Simulation summary

formula & space group & case & method & result & measured \\
\hline
nickel monoaluminide (NiAl) & P-6m2 & - & PET-OMat-S (machine-learned potential) & E_f -0.46 eV per atom & NiAl (Pm-3m): formation enthalpy = -118 kJ/mol \\
Al2AsSb & P-4m2 & ε_biax = -2% in the (001) plane & PBEsol on HSE06 bands with spin–orbit coupling & isotropically averaged electron mobility μe at 300 K 960.4 cm²/Vs; 300 K electron mobility averaged within the strain plane 963.7 cm²/Vs; out-of-plane electron mobility at 300 K under in-plane strain 953.8 cm²/Vs & - \\
SiSn & P-6m2 & -2.4% biaxial strain in (0001), no Poisson relaxation & PBE0 & theoretical Eg^dir 1.728 eV & - \\
trigonal dititanium carbide & R-3m & - & DFT (r2SCAN) & electrical resistivity at 300 K 29.8 μΩ·cm & - \\